Formula, System, Theory, Remark, "Removal energy at the easiest site found, with any ligands taken from the surface [eV]"
"Si0.5Ge0.5(100)-(2×1), with one H on each dimer atom, after adsorbing 2.4 HCl per nm²", "removal of one surface atom as GeH2(g), 1.23 nm² cell", r²SCAN+rVV10, "not checked against measurements; a rebuilt layer, which a real surface needn't reach; an upper bound; one random arrangement of the alloy", 3.22
"partially Cl-substituted Ge(111):H (one H per top Ge atom, 7.2 H nm⁻² exchanged for Cl)", "removal of one surface atom as GeCl(g), 1.25 nm² cell", rev-vdW-DF2//r²SCAN+rVV10, not checked against measurements; an upper bound, 3.53
initially clean (100) surface of ZrN after 9.5 N per nm² have each been replaced by 3 F, "removal of one surface atom as NF3(g), 0.84 nm² cell", rev-vdW-DF2//r²SCAN+rVV10, "not checked against measurements; a rebuilt layer, which a real surface needn't reach; an upper bound; its electronic state is in doubt", 17.11